PBE+U run on CoV₃Ag₄O₈ (No. 12) finished: maximum local spin moment = 2.710 Bohr magnetons
vdW-DF-C09 run on ordered NiGe₀.₅Si₀.₅ (No. 31), +2% biaxial strain in the (010) plane finished: V/N = 13.0 A^3/atom
r2SCAN run on Ta₃W₂ (No. 69), -2% uniaxial strain along [100] finished: lattice parameter along the a axis = 3.160 Å, unit-cell edge length b = 4.661 Å, c-axis length = 23.04 Å, D_calc = 17.82 g/cm^3, nearest-neighbor distance averaged over all atoms = 2.744 Å, minimum distance from W to its nearest neighbors = 2.682 Å
PBE run on ordered Sn₁.₅Ge₀.₅C (No. 119) (remark: doubtful) finished: mean density of states in a window of roughly ±0.2 eV centred on EF = 0.123 states/eV per atom
PBEsol run on Sr2NiCoO6 (P4/mmm), -2.4% biaxial strain in the (100) plane finished: theoretical band gap Eg = 0.00 eV
PBE run on GaCd₃ (No. 166) finished: V/N = 21.9 A^3/atom
HSE06@PBE run on SnGeSi₂O₈ (No. 5), -3% biaxial strain in the (001) plane finished: theoretical lowest direct band-gap energy E_dir = 5.137 eV
PET-OMAD-S (machine-learned potential) run on AuLiSb (No. 215) finished: ω_max(Γ) of the simulation cell = 305.9 cm⁻¹, energy relative to the ordered F4̄3m structure = 100.6 meV/atom
HSEsol run on Cs3V2CrF12 (Amm2) finished: maximum local spin moment = 2.374 Bohr magnetons
PBE+D3(BJ) run on Pt₂SnS₆ (No. 164), -2% biaxial strain in the (0001) plane finished: V/N = 18.9 A^3/atom
PET-OMat-S (machine-learned potential) run on CoAl (No. 12) finished: E_form = -0.37 eV atom⁻¹ [experimental value: CoAl (ξ): formation enthalpy = -110 kJ/mol]
PET-OMat-S (machine-learned potential) run on SnSi₁₁ (No. 115) (remark: without LO-TO splitting) finished: highest optical phonon frequency at Γ = 493 cm⁻¹